DFT results

compound, system, method, remark, result
amorphous-phase Ga2O3, "O atom (bonded to 3 Ga; 3.82 Å from the defect) at interstitial H (charge +1; as a hydroxyl; nearest metals Ga at 2.4 Å, Ga at 2.5 Å, Ga at 2.7 Å, Ga at 3.0 Å and Ga at 3.5 Å)", r2SCAN, "not checked against measurements; a learned potential made the glass; includes a lasting rearrangement of the glass; without the cell's charged background, about 0.2 eV higher per unit of positive charge; with the core hole its sign may differ", initial-state O 1s core-level shift (CLS) from the mean O binding energy in the defect-free film -0.29 eV; initial-state ΔBE(O 1s) vs. the same atom without the defect 0.00 eV
"TMS-capped α-cristobalite SiO2(101) (2.4 OTMS/nm², 2.4 OH/nm²)", "etch step (*O)Si(CH3)3 + HF(g) + H2O(g) → *OH + H2O(g) + SiF(CH3)3(g) (HF breaking the last Si-O back bond, with H2O as the proton's relay), periodic surface cell, 1.63 nm² in area", ωB97M-V//r²SCAN+rVV10, r2SCAN+rVV10 missed its lab check on barriers, energy barrier from the adsorbed state 1.71 eV; transition-state energy relative to the separated reactants 0.38 eV; reverse activation energy from the adsorbed products 1.56 eV
SiI2N(C(CH3)(NCH(CH3)2))(CH(CH3)2) adsorbed on Ni/Si-terminated NiSi(010) (axes b < a < c), -, optB88-vdW//rev-vdW-DF2, "the same calculation in rev-vdW-DF2 missed its lab check; some starts fell apart, so it may be short-lived", "formation energy referenced to gas-phase CH4, NH3, SiH4, HI and H2 2.23 eV"
restructured form of adsorbate-free C54-TiSi2(001) after adsorbing 15.3 F per nm², "periodic surface cell, 1.57 nm² in area", RPBE//r²SCAN+rVV10, "a rebuilt layer, which a real surface needn't reach", surface work function 5.33 eV; change in surface work function compared with the surface before modification 1.03 eV
anatase-phase TiO2 in which 3 Sb and 1 Li replace Ti atoms in a cell of 16 formula units, "lowest-energy config. found, stress σ = 0, s.g. C2", r²SCAN+rVV10, not checked against measurements, average bond length at the Ti sites 1.943 Å; Ti effective coordination number 5.8; average bond length at the Sb sites 1.967 Å; Sb effective coordination number 6; average bond length at the Li sites 2.071 Å; Li effective coordination number 5.7
Hf at the Σ9 (114)[1-10] symmetric tilt grain boundary in bcc Mo, one solute atom per 0.84 nm², RPBE, the same calculation in r2SCAN missed its lab check, energy change on moving the solute from a substitutional site in bulk Mo to the most stable segregation site -1.23 eV
monoclinic zirconium oxide, "N_i defect, net spin moment: 0 μB for charge +5, 1 μB for charge +4, metastable defect configuration for charge +5", DD-r²SCAN, a lower electronic state was found; one charge is never the lowest (negative U); an unsure charge correction; such values missed their lab check, PL band width W(0 K) for electron capture by the +5 state 0.57 eV
a-SiO2-coated a-InGaZnO4, Zn atom (bonded to 4 O at 1.93 to 2.18 Å; 5.1 Å from the defect's centre; 2.1 Å into the amorphous SiO2 from the interface) at an O vacancy with added H (charge +3; 3.0 Å into the amorphous InGaZnO4 from the interface) in a stack, r²SCAN ΔSCF on HSE06 geometries, atoms' shifts narrowly missed their lab check; one small model of the interface; includes a wider rearrangement of the stack; an unsure alignment; atoms move off their sites; the passivant doesn't stay bonded at the defect; a final state kept from drawing electrons into an empty level; includes this model's interface dipole, ΔE_B(Zn 2p) referenced to the average line position inside the a-InGaZnO4 layer without the defect 2.56 eV